Simulation summary

Task: estimate the HSE06-D3(BJ)//r2SCAN+rVV10 result for the etch step (*Si)3SiH + NF2(g) → (*Si)3Si• + NHF2(g) (NF2• taking H) on Si(111), with one H on each top Si atom (1.15 nm² cell) (remark: not checked against measurements).
Answer: adsorption energy before reaction (negative if bound) -0.09 eV, reaction energy (from the separated reactants to the separated products) 0.13 eV, reaction energy (from the separated reactants to the adsorbed products, before desorption) -0.08 eV and desorption energy of the gaseous product 0.21 eV

Task: estimate the LAK on r2SCAN geometries result for a Zn atom (bonded to 4 O; to 5 O without the defect; 1.90 Å from the defect) at an O vacancy (charge 0; the missing O was bonded to 1 Ga and 2 Zn; nearest metals Zn at 1.4 Å, Ga at 1.7 Å, Zn at 1.9 Å, Ga at 3.1 Å and Ga at 3.4 Å) in a-GaZnO (Ga:Zn = 1:1) (remark: such values missed their lab check; a learned potential made the glass).
Answer: quadrupole coupling C_Q of ⁶⁷Zn -10.9 MHz

Q: What does r2SCAN on HSE06 geometries give for a Ca atom occupying an Al lattice site complexed with a Hf atom occupying an Al lattice site in corundum (aluminum oxide) (charge +1, spin 1/2, about C1 symmetry, nucleus: O with 3 Al at 1.86 to 1.94 Å, 1 O at 2.12 Å and 1 Ca at 2.13 Å, 2.12 Å from the atom with the most spin)?
A: The quadrupole coupling eQVzz/h of ¹⁷O is -6.00 MHz and the net spin on the atom (in its Voronoi cell) is 0.411 electrons.

Task: estimate the r2SCAN molecular dynamics result for the recoil ejection of O from the surface of rearranged form of fluorinated β-Ga2O3(010), with terminal F and bridging F (PKA: O with 3 O–Ga bonds to the surface, depth from topmost atom: 1.75 Å, direction: outward normal, cell: 1.37 nm², temperature: 0 K) (remark: not checked against measurements).
Answer: outward kinetic energy left to the O once it has escaped (estimated after a recoil of 9.664 eV) 0.19 eV and outward kinetic energy left to the O once it has escaped (estimated after a recoil of 11.48 eV) 2.47 eV

Q: What does DFT-HSE06 give for a C atom occupying a Si lattice site complexed with a Ti atom occupying a Si lattice site in β-silicon nitride in P6₃/m (total magnetization (μB): 1 for q = -1, 0 for q = -2, metastable minimum for q = -2) (remark: it has rearranged away from the named sites; a lower electronic state was found; one vibration describes it poorly; such values missed their lab check)?
A: The Huang Rhys factor (charge -1, from the geometry of charge -2) is 50, the effective phonon energy (charge -1, along the -1/-2 configuration coordinate) is 35 meV, the Huang Rhys factor (charge -2, from the geometry of charge -1) is 39, the effective phonon energy (charge -2, along the -1/-2 configuration coordinate) is 36 meV and the emission width at 0 K (hole capture at charge -2) is 0.55 eV.

Q: What does rev-vdW-DF2 give for an isolated Sn adatom on a 1T-PtSe₂ monolayer (remark: the same calculation in r2SCAN+rVV10 missed its lab check on barriers)?
A: The hopping diffusion barrier in the easiest direction is 0.161 eV.

Task: estimate the DFT-PBEsol result for W self-diffusion along the coincidence interface of W(110) with Al-terminated α-Al2O3(0001) (matched at 11:4 surface cells, rotated by 7.1°, Al2O3 strained by 3% and -3.4%) (remark: the same calculation in r2SCAN missed its lab check; an idealized interface; metastable, as the host can rebuild around the defect; the cell's two interfaces act on each other across the thin layer).
Answer: migration barrier of the W self-interstitial (along [-111]) 2.46 eV and migration barrier of the W self-interstitial (along [1-12]) 2.46 eV

Q: What does DFT-PBEsol give for a missing silicon atom on the C11b MoSi₂(103) surface terminated by both molybdenum and silicon (bulk-truncated surface) (remark: not checked against measurements; this ideal face wouldn't be stable in equilibrium; may not be converged with the cell's size)?
A: The effective formation energy (against the bulk, stoichiometric crystal at 300 °C) is 1.41 eV.

Q: What does B3LYP-D4/C-PCM with 12 explicit outer waters give for [ReO₃(C₂H₄NO₂)(H₂O)] in water (octahedral, singlet, ligand bound by 1 amine N and 1 carboxyl O; ligand, in any protonation state: glycinate)?
A: The mean bond length from Re to the ligand's carboxyl O is 2.098 Å, the mean bond length from Re to the ligand's amine N is 2.255 Å, the mean bond length from Re to oxo is 1.725 Å, the mean bond length from Re to water is 2.202 Å, the number of hydrogen bonds donated to the outer waters is 4 and the number of hydrogen bonds accepted from the outer waters is 5.

Q: What does r2SCAN+rVV10 give for GaN, layered hexagonal, buckling suppressed by constraint, cation-site dopants Mg (8.33%) and Ti (8.33%) (εxx = εyy = 0% referred to the wurtzite phase's (0001) plane, one SQS realization, Ga₄₀Mg₄Ti₄N₄₈) (remark: the same calculation in HSE06 missed its lab check)?
A: The calculated band gap (counting any defect levels) is 2.0 eV.

Q: What does binary-encounter-Bethe (BEB) theory on G0W0 levels//ωB97X-D3(BJ) give for gaseous GaF2(NH2) (name: amidodifluorogallium) (remark: not checked against measurements)?
A: The electron-impact ionization rate coefficient (Maxwellian electrons, kT = 2 eV) is 6.9e-17 m³/s, the electron-impact ionization rate coefficient (Maxwellian electrons, kT = 3 eV) is 7.4e-16 m³/s, the electron-impact ionization rate coefficient (Maxwellian electrons, kT = 5 eV) is 6.1e-15 m³/s and the electron-impact ionization rate coefficient (Maxwellian electrons, kT = 10 eV) is 3.9e-14 m³/s.

Q: What does DFT-r2SCAN give for yttrium and tungsten co-doped ZrO₂, monoclinic P21/c polymorph, 6.25% and 3.12% of cation sites respectively (zero pressure, one Zr₂₉Y₂WO₆₄ SQS) (remark: not checked against measurements)?
A: The energy relative to the polar Pca21 phase is -42.2 meV per formula unit.